{"compound": "Y2MgZn", "space_group": "P4/mmm", "method": "r²SCAN", "bulk modulus B_0 [GPa]": 51}
{"compound": "Ru3Be17", "space_group": "Im-3", "method": "r²SCAN", "bulk modulus B_0 [GPa]": 158}
{"compound": "Y5Co2Bi", "space_group": "I4/mcm", "method": "r²SCAN", "bulk modulus B_0 [GPa]": 56}
{"compound": "Na2S2O6·2H2O", "space_group": "#62", "method": "r²SCAN", "bulk modulus B_0 [GPa]": 26}